bare Ru(0001), reaction RuCp2 → C10H9Ru* + H* (by C-H scission; RuCp2 = bis(cyclopentadienyl)ruthenium) at a full inhibitor layer of aniline (bound by aniline → C6H6N* + ½ H2; 1.9 per nm²), 1.57 nm² cell, gas at 10 Pa by transition-state theory on r²SCAN+rVV10 (remark: not checked against measurements; assumes that the H is carried off; with estimated vibrations) => log10 of the net turnover frequency in s⁻¹ at 150 °C, neglecting competing reactions 4.2, log10 of the net turnover frequency in s⁻¹ at 250 °C, neglecting competing reactions 4.2, log10 of the net turnover frequency in s⁻¹ at 350 °C, neglecting competing reactions 4.1
InGaZnO4 in the amorphous phase, O atom (bonded to 2 In, 1 Ga and 1 Zn; 2.87 Å from the defect) at interstitial H (charge -1; as a hydroxyl; nearest metals Zn at 2.4 Å, Zn at 2.5 Å, In at 2.6 Å, Zn at 3.0 Å and Ga at 3.4 Å) by DFT-r2SCAN (remark: not checked against measurements; a learned potential made the glass; metals trap two of the electrons, and in HSE06 such forms are almost never as stable as charge +1; without the cell's charged background, about 0.2 eV higher per unit of positive charge; with the core hole its sign may differ) => initial-state chemical shift of the O 1s binding energy from its mean in the defect-free film -0.02 eV, initial-state O 1s core-level binding energy shift relative to the same atom in the defect-free structure -0.04 eV
clean TiN(100) surface, bis(tert-butylimido)bis(dimethylamido)molybdenum adsorbed on a full inhibitor layer of acetylacetone (enol) (bound by Hacac → C5H7O2* + ½ H2; 3.4 per nm²), in-plane cell area 1.78 nm² by r²SCAN+rVV10 (remark: not checked against measurements; its electronic state is in doubt) => adsorption energy for molecular (undissociated) adsorption, negative if favorable -0.81 eV
tricarbonyl(1,3-cyclohexadiene)ruthenium adsorbed on Si(100)-(2×1), with one H on each dimer atom, coverage 0.85 per nm², intact by r²SCAN+rVV10 => deformation energy of the surface 0.00 eV, molecular deformation energy on adsorption 0.01 eV, E_int between the deformed adsorbate and surface -0.47 eV, nonlocal dispersion contribution to the adsorption energy -0.39 eV
zincblende Si0.5Ge0.5, Ta on the Si site, alloy with ordered site occupancy, spin-only moment 0 μ_B at charge state +1, 1 μ_B at charge state 0, higher-energy metastable configuration at charge state +1 by DD-r²SCAN => (+/0) thermodynamic transition level above the valence band edge 0.09 eV, (+/0) thermodynamic transition level below the conduction band edge 1.01 eV
Al (Fm-3m), Bi on Al's site at the intrinsic stacking fault on (111) by RPBE on rescaled r²SCAN geometries (VASP) (remark: not checked against measurements) => segregation energy at the site closest to the fault plane (negative = bound) -0.158 eV
aqueous conversion of [CoF5(H2O)]²⁻ (octahedral, singlet) to [CoF5(H2O)]²⁻ (octahedral, quintet) by ωB97M-V/SMD//B3LYP-D4 with 12 explicit outer waters and a learned potential's vibrations (remark: not checked against measurements; unsure by about 10 kJ/mol; a species may have a lower form) => standard Gibbs energy change (ΔG°, 25 °C) 4.0 kJ/mol
regular Si-O bond near the interface of SiO2 on the polar faces of GaN, 1.3 Å into the amorphous SiO2 from interface 1, the Ga face, (0001), of GaN against SiO2, total charge 0, reaction: Si-O + H2O → Si-OH + H-O by DFT-r2SCAN (remark: one path at one site in one model; an end point may not be fully relaxed; not checked against measurements) => formation energy of the initial state from the neutral site and gas-phase H2O -1.48 eV
a-Si3N4 surface bearing 4.3 NH2 groups and 4.3 NH groups per nm², reaction CoCp(CO)2 → Co(C5H5)(CO)* + CO (CoCp(CO)2 = dicarbonyl(cyclopentadienyl)cobalt), in-plane cell area 1.16 nm² by r²SCAN+rVV10 (remark: its electronic state is in doubt; one patch of a glass that a learned potential made; the slab has a lower form) => Bader atomic charge of the N atom taking part in the reaction, at the transition state -1.89 e, Bader atomic charge of the Co atom taking part in the reaction, at the transition state 0.89 e, Bader atomic charge of the C atom taking part in the reaction, at the transition state 0.97 e
HCl* dissociation to Cl* and H* on the Mo(110) surface by rev-vdW-DF2 (remark: this method missed its lab check; probably too high; no saddle, as the path falls straight to the products) => E_max(proposed path) − E(adsorbed reactant) 0.17 eV, E_a,app along the proposed path (gas-phase reactant as reference) -0.20 eV
an isolated pair of neutral C and Rh atoms, lowest electronic state found, head-on collision, by centre-of-mass energy by scalar-relativistic Hartree-Fock (remark: not checked against measurements) => minimum approach distance at an energy of 1 eV 1.350 Å, minimum approach distance at an energy of 3 eV 1.277 Å, minimum approach distance at an energy of 10 eV 1.144 Å, minimum approach distance at an energy of 30 eV 0.988 Å, minimum approach distance at an energy of 100 eV 0.796 Å, minimum approach distance at an energy of 300 eV 0.612 Å
hydroxylated α-Al2O3(0001), with 15.3 bridging OH per nm², band of the O-H stretch of OH bonded to two Al (the lower in wavenumber of 2 such; one mode per cell) at the reacting site before the step O-H* + O-HfCl3* → (O)2HfCl2* + HCl (earlier: HfCl4 binds at O-H and loses Cl as HCl), 1.4 nm² cell by DFT-PBEsol (remark: such values missed their lab check in r2SCAN+rVV10) => harmonic vibrational wavenumber ν̃ 3660 cm-1
Al at the Ir(111)/β-Si3N4(0001) coincidence interface, most compressed Ir site, solute density 1/1.60 nm⁻², coincidence cell 25:3, twist 30°, ε(Si3N4) = 3.2%, 3.2% by DFT-r2SCAN (remark: not checked against measurements; an idealized interface, with no sites tried inside the Si3N4) => segregation energy ΔE_seg from a bulk Ir substitutional site (negative if bound) 0.40 eV
third transition state in the aqueous cleavage of the Ge-Ge bond of Ge(GeH3)(OH)2-GeH3 (a cluster model of germanium) by F⁻ with NH4⁺, 3 further explicit waters, etchant at 1 mol/L, its parts already together, associative path; at this point: H transfer by ωB97M-V/SMD//B3LYP-D4 => IAO-derived charge of the germanium center 1.36 e, IAO charge on the leaving Ge -0.09 e
bare Pt(111), one impact of a neutral 6.8 eV Xe atom, incident at 45° from the normal, on a line that passes 1.17 Å from Pt at the top and 1.94 Å from Pt at the top, slab at 0 K, at the moment of the greatest force on the projectile by RPBE on r²SCAN geometries (remark: not checked against measurements; one trajectory, not a mean) => potential energy U, with U = 0 for the slab at rest and the projectile infinitely far away 3.89 eV
carbon–sodium neutral-atom pair in isolation, collision: head-on, energy: CM frame, electronic state: lowest found by scalar-relativistic Hartree-Fock (remark: not checked against measurements) => minimum approach distance at an energy of 1000 eV 0.2584 Å, minimum approach distance at an energy of 3000 eV 0.1403 Å
clean (111) surface of copper, reaction HfCp2Cl2 → Hf(C5H5)2Cl* + Cl* (HfCp2Cl2 = dichlorobis(cyclopentadienyl)hafnium) at a full inhibitor layer of butanethiol (bound by BuSH → C4H9S* + ½ H2; 6.1 per nm²), less one molecule per cell,, 1.48 nm² supercell, gas pressure 10 Pa by transition-state theory on r²SCAN+rVV10 (remark: not checked against measurements; a product has no bond to the surface, and might desorb; a surface atom is drawn up, over an unknown barrier; an unconfirmed saddle; its electronic state is in doubt; the inhibitors move aside, over an unknown barrier; with estimated vibrations) => log10(k_−1/s⁻¹) for the reverse step at 250 °C 4.7
O vacancy occupied by a single H atom in amorphous In-Ga-Zn-O (In:Ga:Zn = 1:1:2), charge -1, H coordinated by In at 1.81 Å and Zn at 1.94 Å, nearest-neighbour O of H at 2.42 Å by DFT-r2SCAN (remark: a learned potential made the glass; this method's wavenumbers just missed their lab check) => largest harmonic wavenumber of the hydrogen vibrations 1440 cm-1, Q_B(H) -0.42 e
O vacancy decorated with NH near the interface of amorphous Al2O3 on amorphous In3GaZn2O8, a-In3GaZn2O8 side of interface 1, d = 0.4 Å by TASK (remark: one site in one model; one charge is only metastable; the glass itself may hold the carrier; includes a wider rearrangement of the stack; the same calculation in HSE06 missed its lab check) => +4/+3 trap level above the valence band edge of amorphous In3GaZn2O8 -0.62 eV
monoclinic ZrO2, Ni on the Zr site by DD-RSH-CAM => nearest-neighbor Ni-O distance (charge state +2) 1.94 Å, Ni off-site displacement, q = +2 0.45 Å, nearest-neighbor Ni-O distance (charge state +1) 1.86 Å, Ni off-site displacement, q = +1 0.48 Å, nearest-neighbor Ni-O distance (charge state -2) 2.00 Å, Ni off-site displacement, q = -2 0.24 Å
AlN (P63mc), ordered alloy with Sn on 1 of 8 Al sites, wurtzite, charge-neutral Al7SnN8 supercell, space group P3m1, (10-10)[-12-10] shear, other stress components relaxed by DFT-PBEsol (remark: not checked against measurements; earlier instabilities weren't tested) => ideal shear strength (first maximum of the true stress) 15.2 GPa, γ_eng at τ_peak 24.5 %, solute-induced relative change in the ideal shear strength (ISS) of the host -9.6 %
rutile SnO2, Sn vacancy, charge -2, spin 1, about Ci symmetry, nucleus: Sn with 6 O at 1.93 to 2.12 Å, 2.1 Å from the atom with the most spin, mean of 2 alike by DFT-HSE06 (remark: this charge is never the stable one; the isotropic part lacks core polarization) => smallest-magnitude principal value of the ¹¹⁹Sn hyperfine tensor 76.2 MHz, intermediate-magnitude principal component of the tin-119 hyperfine interaction 77.2 MHz, A(¹¹⁹Sn) principal value (largest in magnitude) 86.1 MHz
the gas-phase dissociative electron attachment e⁻ + HfCl3(Me-amd) → HfCl2(Me-amd) + Cl⁻, Me-amd: N,N'-dimethylacetamidinato by r²SCAN-D4//ωB97X-D3(BJ) (remark: not checked against measurements) => thermochemical threshold E_th(0 K) 1.62 eV
surface reaction CH2CCHCCH_ads → CH2CCH_ads + CHC_ads on RuAl(100), Al termination by harmonic transition-state theory on optB88-vdW//rev-vdW-DF2 (remark: the same calculation in rev-vdW-DF2 missed its lab check on barriers) => log₁₀ of the forward rate constant k_f (s⁻¹) at 200 °C 1.6, log₁₀ of the forward rate constant k_f (s⁻¹) at 300 °C 3.7, log₁₀ of the forward rate constant k_f (s⁻¹) at 400 °C 5.2, log10 of the reverse rate coefficient in s⁻¹ per surface site at 300 °C, for unit coverages of the reacting species 6.4, common logarithm of the reaction probability per molecule striking the surface from the gas at 300 °C 0.0
gas-phase dissociation TiF4(thf)⁺ (in loosely held pieces) → TiF4⁺ + THF, thf: tetrahydrofuran by ωB97M-V//ωB97X-D3(BJ) (remark: not checked against measurements) => E_diss at 0 K 5.37 eV
reaction Ir(cod)Cp(g) + 5/4 CH3CH(CH3)OH(g) → Ir(s) + 13/8 cod(g) + 5/4 CH3C(CH2)OH(g), cod: 1,5-cyclooctadiene by rev-vdW-DF2 (remark: this method missed its lab check, putting depositions too far uphill) => electronic energy change of the reaction, ΔE 0.48 eV, reaction free energy at 200 °C with each gas at 1 bar -0.15 eV, reaction free energy at 300 °C with each gas at 1 bar -0.28 eV, reaction free energy at 400 °C with each gas at 1 bar -0.41 eV
ZnPt5As (P4/mmm), crystal structure from r2SCAN by PBEsol + Boltzmann transport with a constant relaxation time (remark: the same calculation in r2SCAN missed its lab check on Hall coefficients for a constant mean free path) => weak-field ordinary Hall coefficient at 295 K with the magnetic field along the a axis 4.20 ×10⁻¹⁰ m³/C, 295 K low-field ordinary Hall coefficient (B along c, electrons negative, holes positive) 3.21 ×10⁻¹⁰ m³/C, ordinary Hall coefficient R_0 in the weak-field limit at 295 K, averaged over directions (negative for electron-like carriers) 3.87 ×10⁻¹⁰ m³/C
rhombohedral GeTe, Sc on the Ge site, chemical potentials referenced to the elemental phases by r²SCAN+rVV10 with HSE06 band edges (remark: not checked against measurements) => energy of defect formation with the Fermi level at the gap centre -2.58 eV, ground-state defect charge for E_F − E_V = E_g/2 1 e
fluorinated β-Ga2O3 (010) surface with an F coverage of 11.6 nm⁻², ligand transfer F* + AlH(CH3)2 → H* + AlF(CH3)2, which hands H to a top Ga atom (originally bonded to 3 F and 2 O), 1.37 nm² slab cell by rev-vdW-DF2//r²SCAN+rVV10 (remark: r2SCAN+rVV10 missed its lab check on barriers; a lower path may exist; the surface is metastable, as it has a lower form) => barrier height measured from the adsorbed state 0.43 eV, transition state energy with respect to the separated reactants -2.07 eV, reverse barrier from the adsorbed products 0.10 eV, highest overall barrier between any state and a later state, with the desorption step counted 1.22 eV
a-InGaZnO (In:Ga:Zn = 1:2:1), Ga atom (bonded to 4 O at 1.81 to 1.91 Å), quenched structure 1, no defects by r²SCAN with semicore states (remark: such values missed their lab check; a learned potential made the glass) => NQCC C_Q for Ga-71 32.3 MHz
gaseous Ti(SiH3)4⁻, doublet, anion of: tetrakis(silyl)titanium by ωB97X-D3(BJ) => zero-point energy 2.540 eV
rutile-structured TiO2 with 1 zinc substituted for titanium and 2 interstitially incorporated hydrogen per 8 formula units, most stable arrangement identified, unstressed, Cm (No. 8), ideal rutile frame with a ≤ b, mechanically clamped monodomain at 0 K by DFT-PBEsol (remark: the same calculation in r2SCAN+rVV10 missed its lab check; undoped rutile TiO2 comes out much too soft) => lowest principal static dielectric constant 40.8, middle principal value of the diagonalised static permittivity tensor 45.7, highest principal value of the static permittivity tensor 96.5